DFT results

Compound  Space group  System  Theory  Near-Fermi-level density of states (DOS, window half-width ≈ 0.2 eV) [states/eV per atom]  Isotropically averaged Drude plasma energy [eV]  Drude ħω_p (ab-plane component) [eV]  Intraband plasma frequency ω_p (E ∥ c) [eV]  Direction-averaged ρλ [10⁻¹⁶ Ω m²]  in-plane ρ_0 × λ (⊥ c) [10⁻¹⁶ Ω m²]
Mg2LaGe2  P-3m1, No. 164  in the LaAl2Ge2 lattice  GGA-PBEsol  0.509  4.596  4.622  4.543  14.19  14.05